First-principles data

With r2SCAN+rVV10, we obtain for a surface Ag atom (bonded to 9 Ag, and to Cl of the adsorbate; level with the adsorbate-free surface's top heavy atom; one of 3 alike) beside the adsorbed product of the step TiCl4 → TiCl3* + Cl* on bare Ag(111) (coverage 0.87 per nm²) (remark: the product may have lower forms) a minimum Ag–Ag bond length of 2.84 Å, a maximum Ag–Ag bond length of 3.01 Å and an interatomic distance of the Ag-Cl bond (substrate to adsorbate) of 2.65 Å.